Simulation summary

When the (100) surface of AgCuZn2 (I-4m2) (9.3 Å film) is calculated with LDA (remark: doubtful), the density of states N(E) averaged over approximately EF ± 0.2 eV is 0.323 states/eV per atom.
When the (100) surface of Rh2PdSn (I4/mmm) (6.1 Å film) is calculated with mBEEF, the density of states N(E) averaged over approximately EF ± 0.2 eV is 1.153 states/eV per atom.
We ran GGA-PBEsol on a (001) slab of K2IrO4 (C2/m, no. 12) (5.8 Å film) and found that its density of states N(E) averaged over approximately EF ± 0.2 eV is 0.607 states/eV per atom, its near-EF spin polarization is 95.51 % and its largest atomic spin magnetic moment is 0.358 Bohr magnetons.
When triiron aluminide (I4/mmm, no. 139) is calculated with GAM, the density of states N(E) averaged over approximately EF ± 0.2 eV is 0.957 states/eV per atom, the near-EF spin polarization is -58.47 % and the largest atomic spin magnetic moment is 2.583 Bohr magnetons. Measurements on Fe3Al (D03, Fm-3m) find an ordered moment of 1.46 μB (for Fe, Fe1 site).
When TiCo2Si (Fm-3m, no. 225) is calculated with LDA, the density of states N(E) averaged over approximately EF ± 0.2 eV is 0.875 states/eV per atom, the mean carrier speed at the Fermi energy is 1.910 10⁵ m/s, the near-EF spin polarization is -10.33 % and the largest atomic spin magnetic moment is 0.747 Bohr magnetons.
We ran r²SCAN on a slab cut parallel to the (100) plane of CdCoOS (about 11 Å thick (on the ordered crystal's own axes), with Zn for the outermost Cd) (remark: doubtful: the cells may differ in a second way, such as a distortion that only some of them made, so their differences needn't come from the stated change) and found that its density of states N(E) averaged over approximately EF ± 0.2 eV is 0.235 states/eV per atom, its near-EF spin polarization is -46.94 % and its largest atomic spin magnetic moment is 2.463 Bohr magnetons.
We ran HSE12s on a (001) slab of RuCo2Ni2 (C2/m, no. 12) (10.6 Å film) (remark: doubtful: the cells may be in different spin or electronic states, so their differences needn't come from the stated change) and found that its density of states N(E) averaged over approximately EF ± 0.2 eV is 0.329 states/eV per atom, its near-EF spin polarization is -15.34 % and its largest atomic spin magnetic moment is 2.534 Bohr magnetons.
We ran MS-B86bl on ZrGa2Al (I-4m2) and found that its density of states N(E) averaged over approximately EF ± 0.2 eV is 0.286 states/eV per atom and its mean carrier speed at the Fermi energy is 7.169 10⁵ m/s.